compound	symmetry	case	functional	remark	hole effective mass (harmonic mean over directions) [m0]
Cs3Bi	Fm-3m	-	r2SCAN	-	0.779
pre-perovskite PbTiO3	-	uniaxially strained by +2% along [110]	optB88-vdW	doubtful	1.406
LuScTa2O8	Cm	-	r2SCAN	-	2.734
HfSi3O8	C2	-	PBEsol+U	doubtful	2.101